Computed values

At the ωB97M-V/C-PCM//B3LYP-D4 level, the aqueous cleavage of the Si-O bond of Si(CH3)(OH)2-OSiH3 (a cluster model of a low-k organosilicate) by water (helped by F⁻) (associative pathway, 3 additional explicit waters, etchant concentration 1 mol/L) (remark: this method missed its lab check; no saddle was found, so a constrained structure stands in for it; in ωB97M-V/SMD it lies below a neighboring minimum, so is no barrier from that side) shows a Gibbs energy of the first transition state relative to the separated reactants (Si-O forms and H transfer, 25 °C) of 75.2 kJ/mol.
According to ωB97M-V/C-PCM//B3LYP-D4, the oxidation of the In–P bond in InP (modeled as the cluster In(OH)2(H2O)-PH2) by H2O2 together with H3O⁺ in water (+3 explicit H2O, [preassociated etchant] = 1 M, stepwise oxidation) (remark: this method missed its lab check; probably too high, as this functional overestimates saddles with a long O-O bond; includes the metal's uptake of water; the metal may hold too few waters) has a Gibbs energy of the first transition state relative to the separated reactants (P-O forms, O-O breaks and 2 H transfers, 25 °C) of 21.7 kJ/mol.
According to ωB97M-V/C-PCM//B3LYP-D4, the Si-H bond of Si(SiH3)F2-H, a cluster model of Si, cleaved in water by OH⁻ with N(CH3)4⁺ (3 additional explicit water molecules, 1 M preassociated etchant, associative pathway) (remark: this method missed its lab check; no saddle was found, so a constrained structure stands in for it) has a Gibbs energy of the first transition state relative to the separated reactants (Si-O forms and H transfer, 25 °C) of 31.0 kJ/mol.
At the ωB97M-V/SMD//B3LYP-D4 level, the aqueous cleavage of the Si-H bond of Si(SiH3)2F-H (a cluster model of silicon) by OH⁻ with N(CH3)4⁺ (3 further explicit waters, etchant at 1 mol/L, its parts already together, associative path) (remark: this method missed its lab check; no saddle was found, so a constrained structure stands in for it) shows a Gibbs energy of the first transition state relative to the separated reactants (Si-O forms and H transfer, 25 °C) of 22.4 kJ/mol.
According to ωB97M-V/C-PCM//B3LYP-D4, HF attack on an Y(OH)F(H2O)-OY(OH)2(H2O) cluster representing Y2O3 with Y–O bond rupture in aqueous medium (microsolvated by 3 extra waters, 1 mol/L etchant, metal binds the entering ligand first) (remark: this method missed its lab check; includes the metal's uptake of water; the metal may hold too few waters; forms with a further bridge, which can be much lower, were left out) has a Gibbs energy of the first transition state relative to the separated reactants (Y-F forms, 25 °C) of -136.5 kJ/mol, a Gibbs energy of the intermediate relative to the separated reactants (with the bond whole and a new group other than water on the metal, 25 °C) of -197.4 kJ/mol, a Gibbs energy of the second transition state relative to the separated reactants (Y-O breaks, 25 °C) of -158.8 kJ/mol and a Gibbs energy of the product complex relative to the separated reactants (25 °C) of -148.3 kJ/mol.
According to PBE0-D3(BJ)/SMD//B3LYP-D4, Si-Si bond oxidation by H2O2 with F⁻ ions in aqueous solution, SiF3-SiH3 cluster model of silicon (+3 explicit H2O, [preassociated etchant] = 1 M, stepwise oxidation) (remark: this method missed its lab check; no saddle was found, so a constrained structure stands in for it) has a Gibbs energy of the first transition state relative to the separated reactants (Si-F forms, 25 °C) of 27.8 kJ/mol.
At the r²SCAN-D4/SMD//B3LYP-D4 level, the aqueous cleavage of the Si-O bond of SiH3-OH by acid hydrolysis with H3O⁺ (3 further explicit waters, etchant at 1 mol/L, associative path) (remark: this method missed its lab check; in ωB97M-V/SMD it lies below a neighboring minimum, so is no barrier from that side; probably too high, as the hydronium must stay beside the bond) shows a Gibbs energy of the first transition state relative to the separated reactants (Si-O forms and H transfer, 25 °C) of 36.7 kJ/mol and a Gibbs energy of the second transition state relative to the separated reactants (Si-O breaks and H transfer, 25 °C) of 41.8 kJ/mol.
At the r²SCAN-D4/SMD//B3LYP-D4 level, cleavage of the Si–O bond in Si(OSiH3)(CH3)2-OSiH3, a molecular model of low-k organosilicate glass, by the F⁻ ion in water (associative pathway, 3 additional explicit waters, etchant concentration 1 mol/L) (remark: this method missed its lab check; no saddle was found, so a constrained structure stands in for it; in ωB97M-V/SMD it lies below a neighboring minimum, so is no barrier from that side) shows a Gibbs energy of the first transition state relative to the separated reactants (Si-F forms, 25 °C) of 58.9 kJ/mol.
According to LC-ωPBE-D3(BJ)/SMD//B3LYP-D4, the aqueous cleavage of the B-O bond of BF2-OSi(OH)3 (a cluster model of borosilicate glass) by F⁻ (3 further explicit waters, etchant at 1 mol/L, associative path) (remark: this method missed its lab check; no saddle was found, so a constrained structure stands in for it) has a Gibbs energy of the first transition state relative to the separated reactants (B-O forms and H transfer, 25 °C) of 14.2 kJ/mol.
According to r²SCAN-D4/SMD//B3LYP-D4, Zr-N bond breaking by aqueous H3PO4 etchant on surface-oxidized Zr nitride (surface cluster model Zr(OH)3-NH2) (microsolvated by 3 extra waters, 1 mol/L etchant, metal binds the entering ligand first) (remark: this method missed its lab check; includes the metal's uptake of water; the metal may hold too few waters) has a Gibbs energy of the first transition state relative to the separated reactants (Zr-O forms, 25 °C) of -95.6 kJ/mol.
According to LC-ωPBE-D3(BJ)/SMD//B3LYP-D4, the splitting of the silicon–hydrogen bond of Si(OSiH3)2(SiH3)–H (a cluster mimicking the native oxide film on silicon) by HF2⁻ in water (associative pathway, 3 additional explicit waters, etchant concentration 1 mol/L) (remark: this method missed its lab check) has a Gibbs energy of the first transition state relative to the separated reactants (Si-F forms and H transfer, 25 °C) of 53.9 kJ/mol, a Gibbs energy of the intermediate relative to the separated reactants (adduct, 25 °C) of 38.6 kJ/mol and a Gibbs energy of the second transition state relative to the separated reactants (Si-H breaks and H transfer, 25 °C) of 65.1 kJ/mol.
At the ωB97M-V/SMD//B3LYP-D4 level, the aqueous cleavage of the Ge-Si bond of Ge(OH)2-Si on an edge of a ten-atom cage cut from silicon and capped with H, as on a (100) face, with Si elsewhere (a cluster model of SiGe) by water (model with 3 extra explicit waters, reacting directly in pure water without forming an adduct) (remark: this method missed its lab check; no saddle was found, so a constrained structure stands in for it) shows a Gibbs energy of the first transition state relative to the separated reactants (Ge-O forms, Ge-Si breaks and H transfer, 25 °C) of 130.7 kJ/mol.
According to LC-ωPBE-D3(BJ)/SMD//B3LYP-D4, Ge–Si bond cleavage in Ge(SiH3)(OH)F-SiH3 (a cluster model of SiGe) by HF2⁻ in aqueous solution (associative pathway, 3 additional explicit waters, etchant concentration 1 mol/L) (remark: this method missed its lab check; no saddle was found, so a constrained structure stands in for it) has a Gibbs energy of the first transition state relative to the separated reactants (Ge-F forms and 2 H transfers, 25 °C) of 38.2 kJ/mol.
At the ωB97M-V/C-PCM//B3LYP-D4 level, the aqueous cleavage of the Sc-O bond of Sc(OH)F(H2O)-OSc(OH)2(H2O) (a cluster model of Sc2O3) by HCl (3 further explicit waters, etchant at 1 mol/L, its parts already together, a path on which the metal first binds the new group) (remark: this method missed its lab check; includes the metal's uptake of water; the metal may hold too few waters; forms with a further bridge, which can be much lower, were left out) shows a Gibbs energy of the first transition state relative to the separated reactants (Sc-Cl forms, 25 °C) of -136.7 kJ/mol, a Gibbs energy of the intermediate relative to the separated reactants (with the bond whole and a new group other than water on the metal, 25 °C) of -185.0 kJ/mol and a Gibbs energy of the second transition state relative to the separated reactants (Sc-O breaks, 25 °C) of -126.8 kJ/mol.
At the r²SCAN-D4/SMD//B3LYP-D4 level, HF attack on a TaO(OH)2-OTaO(OH)2 cluster representing Ta2O5 with Ta–O bond rupture in aqueous medium (microsolvated by 2 extra waters, 1 mol/L etchant, metal binds the entering ligand first) (remark: this method missed its lab check; in ωB97M-V/SMD it lies below a neighboring minimum, so is no barrier from that side; includes the metal's uptake of water; the metal may hold too few waters; forms with a further bridge, which can be much lower, were left out) shows a Gibbs energy of the first transition state relative to the separated reactants (Ta-F forms and H transfer, 25 °C) of -47.1 kJ/mol.
According to r²SCAN-D4/SMD//B3LYP-D4, the H3PO4-assisted Si-N hydrolysis step in aqueous etching of SiCN (modeled by the SiF3-NHCH3 cluster) (associative pathway, 3 additional explicit waters, etchant concentration 1 mol/L) (remark: this method missed its lab check; no saddle was found, so a constrained structure stands in for it; in ωB97M-V/SMD it lies below a neighboring minimum, so is no barrier from that side) has a Gibbs energy of the first transition state relative to the separated reactants (Si-O forms, 25 °C) of 21.9 kJ/mol.
At the DLPNO-CCSD(T)/CBS//B3LYP-D4 plus ωB97M-V/SMD solvation level, the splitting of the silicon model compound SiH2F-SiH3 at the Si-Si bond by the NH2O⁻ anion in water (associative pathway, 3 additional explicit waters, etchant concentration 1 mol/L) (remark: this method missed its lab check; no saddle was found, so a constrained structure stands in for it) shows a Gibbs energy of the first transition state relative to the separated reactants (Si-O forms, 25 °C) of 33.5 kJ/mol.
At the r²SCAN-D4/SMD//B3LYP-D4 level, the cleavage by HF with H3PO4 of the Si–O bond of Si(NH2)2(OH)–OSiH3, a silicon oxynitride cluster, in aqueous medium (3 additional explicit water molecules, 1 M preassociated etchant, associative pathway) (remark: this method missed its lab check; no saddle was found, so a constrained structure stands in for it) shows a Gibbs energy of the first transition state relative to the separated reactants (Si-F forms, 25 °C) of -6.0 kJ/mol.
According to PBE0-D3(BJ)/SMD//B3LYP-D4, Ga–N oxidation by Br2(aq) in GaN modeled as the GaCl2(H2O)-NH2 cluster (3 additional explicit water molecules, 1 M etchant, stepwise oxidation) (remark: this method missed its lab check; no saddle was found, so a constrained structure stands in for it; includes the metal's uptake of water; the metal may hold too few waters) has a Gibbs energy of the first transition state relative to the separated reactants (N-Br forms, 25 °C) of 86.7 kJ/mol.
At the PBE0-D3(BJ)/SMD//B3LYP-D4 level, the aqueous cleavage of the Si-Si bond of Si(SiH3)F2-SiH3 (a cluster model of silicon) by OH⁻ (1 further explicit water, etchant at 1 mol/L, associative path) (remark: this method missed its lab check; no saddle was found, so a constrained structure stands in for it; in ωB97M-V/SMD it lies below a neighboring minimum, so is no barrier from that side; with so few waters the separated reactants lie too high, so the etchant seems too reactive) shows a Gibbs energy of the first transition state relative to the separated reactants (Si-O forms and H transfer, 25 °C) of 29.4 kJ/mol.
At the ωB97M-V/SMD//B3LYP-D4 level, neutral aqueous hydrolysis of SiH2(GeH3)–GeH3 (a cluster mimicking SiGe) at the Si–Ge bond (associative route in pure H₂O, 6 explicit waters in addition to the reactants) (remark: this method missed its lab check; in ωB97M-V/SMD it lies below a neighboring minimum, so is no barrier from that side) shows a Gibbs energy of the first transition state relative to the separated reactants (Si-O forms and 2 H transfers, 25 °C) of 95.4 kJ/mol and a Gibbs energy of the third transition state relative to the separated reactants (2 H transfers, 25 °C) of 92.1 kJ/mol.
According to ωB97M-V/SMD//B3LYP-D4, the aqueous cleavage of the Y-O bond of Y(OH)2(H2O)-OSi(OH)3 (a cluster model of a silicate of Y) by F⁻ (3 further explicit waters, etchant at 1 mol/L, a path on which the metal first binds the new group) (remark: this method missed its lab check; includes the metal's uptake of water; the metal may hold too few waters; forms with a further bridge, which can be much lower, were left out) has a Gibbs energy of the first transition state relative to the separated reactants (Y-F forms, 25 °C) of -18.6 kJ/mol, a Gibbs energy of the intermediate relative to the separated reactants (with the bond whole and a new group other than water on the metal, 25 °C) of -53.4 kJ/mol, a Gibbs energy of the second transition state relative to the separated reactants (Y-O breaks, 25 °C) of -19.7 kJ/mol and a Gibbs energy of the product complex relative to the separated reactants (25 °C) of -44.0 kJ/mol.
According to DLPNO-CCSD(T)/CBS//B3LYP-D4 plus ωB97M-V/SMD solvation, the aqueous cleavage of the Si-As bond of SiF3-AsH2 (a cluster model of arsenic-doped silicon) by F⁻ (3 further explicit waters, etchant at 1 mol/L, associative path) (remark: this method missed its lab check; no saddle was found, so a constrained structure stands in for it) has a Gibbs energy of the first transition state relative to the separated reactants (Si-F forms, 25 °C) of 34.0 kJ/mol.
At the PBE0-D3(BJ)/SMD//B3LYP-D4 level, the aqueous cleavage of the Ge-O bond of GeH2(SiH3)-OH (a cluster model of SiGe) by F⁻ (3 further explicit waters, etchant at 1 mol/L, associative path) (remark: this method missed its lab check; no saddle was found, so a constrained structure stands in for it) shows a Gibbs energy of the first transition state relative to the separated reactants (Ge-F forms, 25 °C) of 66.5 kJ/mol and a Gibbs energy of the second transition state relative to the separated reactants (Ge-O breaks and H transfer, 25 °C) of 84.7 kJ/mol.